Calculated properties

| Compound | Symmetry | System | Method | Result |
|---|---|---|---|---|
| cassiterite (O<sub>2</sub>Sn) | - | Ge replacing Sn, 1 in 8 | DFT-r2SCAN | substitution energy 0.59 eV |
| cubic HfO<sub>4</sub>Si | F-43m, No. 216 | Ag replacing Si, 1 in 4 | RPBE | net spin moment of the cell 1 μB; largest spin moment on one atom 0.177 μB |
| CaBi2 | - | (001) film, about 9 Å thick | DFT-PBEsol | work function 3.61 eV |
| trigonal C<sub>3</sub>HfNbTa | P3m1, No. 156 | - | DFT-PBE | density of states within about 0.4 eV of the Fermi level 0.294 states/eV per atom |